First-principles data

Task: estimate the r²SCAN result for a (010)-cut slab of ZnHf₂Si (with a thickness of about 9 Å, orientation given in the ordered crystal's own axes).
Answer: N(E) within ~0.2 eV of EF 0.767 states/eV per atom

Q: What does r²SCAN give for orthorhombic Cu₂GeS₂Te [Imm2]?
A: The me* is 0.26 mₑ.

Q: What does PBEsol give for a (100) film of Ta6Nb (about 10 Å thick ({210} on the underlying cubic axes))?
A: The a is 3.278 angstrom, the unit-cell parameter b is 7.336 angstrom, the avg. NN distance rNN is 2.749 angstrom and the z_max − z_min of the atomic positions is 8.937 angstrom.

Q: What does r²SCAN give for tetragonal Pb₂AlHf₅ [I4/mcm]?
A: The a is 11.13 angstrom, the c lattice constant is 5.556 angstrom, the mass density is 12.87 g/cm³, the avg. NN distance rNN is 2.867 angstrom and the shortest interatomic distance is 2.778 angstrom.

Q: What does PBEsol give for K3InBr4 [I4/mmm]?
A: The formation enthalpy is -1.56 eV per atom.

Q: What does AM05 give for Mg substituting for Ag in WPt6Ag [P4/mmm] (1 in 4) (remark: doubtful: it includes the strain energy of another functional's geometry)?
A: The substitution energy is -2.19 eV.

Task: estimate the PBEsol result for orthorhombic Sc₄Sb₃S [Cmmm].
Answer: incompressibility 78 GPa

Q: What does PBEsol+DMFT give for rhombohedral Fe₆MgGe₄ (0001) [R3̄m] (film thickness 13.0 Å)?
A: The max. long-lived d moment (PM state) is 1.950 Bohr magnetons, the largest unscreened (instantaneous) d-shell local moment is 2.434 Bohr magnetons and the quasiparticle mass renormalization is 4.333.

Task: estimate the r²SCAN result for trigonal Ru₂Ba₃KO₉ [P3̄m1] (remark: not the ground state).
Answer: N(E) within ~0.4 eV of EF 0.353 states/eV per atom, near-EF spin polarization 98.61 % and maximum local spin moment 1.345 Bohr magnetons

Q: What does r²SCAN give for cubic SnCu₄Ag [F4̄3m]?
A: The N(E) within ~0.4 eV of EF is 0.358 states/eV per atom.

Q: What does MS-PBEl give for ZrNbMn2 [Fm-3m]?
A: The magnetic moment is 0.06 μB per atom.

Task: estimate the SOGGA result for the (11-20) surface of Ta4GaGeC2 [P-6m2] (7.9 Å film).
Answer: N(E) within ~0.2 eV of EF 0.514 states/eV per atom